With PBE0, we obtain for CdHgZn2TeSe3 in Cm a theoretical band gap of 1.72 eV.

Calculations on Ca6TiS8 in Fm-3m with HSE06 yield a theoretical band gap of 2.53 eV.

Calculations on MnInGaTe4 in I-4 with PBEsol+SOC (remark: not the ground state) yield a theoretical band gap of 0.00 eV.

Calculations on Al7P2Bi3Sb2 in R3m with PBEsol yield a theoretical band gap of 0.00 eV.

With HSE06, we obtain for Ta3Pd2 in I4/mmm (biaxial ε_∥ = +1%, (001) plane) a theoretical band gap of 0.00 eV.

In the lab, W2C (orthorhombic, Pbcn) shows a band gap of 0 eV (metallic, no gap). With MS2, we obtain for W2C in I4/mcm a theoretical band gap of 0.00 eV.

Calculations on Ba2OsBiO6 in R-3 (at 1.5 GPa) with HISS (remark: not the ground state) yield a theoretical band gap of 2.75 eV.

Calculations on Sn6SSe3Te2 in Pmm2 (cell parameters taken from Pb6SSe3Te2) with MS2 yield a theoretical band gap of 0.00 eV.